r2SCAN+rVV10 on rescaled PBEsol geometries gives the open step along [11$\bar{2}$] on the Ti-terminated (111) surface of TiN (space group Fm$\bar{3}$m) (unreconstructed, step height one layer, (375) vicinal with 7.4 Å terraces, most stable edge termination (PBEsol, chemical potentials midway between pure-element limits), minimum-coordination atom Ti with 3 neighbours, 1 extra N atom per period beyond the crystal and its terraces) (remark: this method missed its lab check; run without spin, though a magnetic state lies lower; the unreconstructed terrace may be unstable against steps) a step-edge formation energy per repeat (Δμ at the centre of the window between the elemental limits) of -1072 meV, a step energy per unit length at chemical potentials midway between the pure-element limits of -206.7 meV/Å, a step formation energy per period in the Ti-rich limit (μ_Ti of pure Ti) of 973 meV and a step formation energy per period in the N-rich limit (μ_N of pure N) of -3118 meV.